According to LDA, wurtzite ZnO has a total energy with respect to the P42/mnm structure of -56.07 meV atom⁻¹.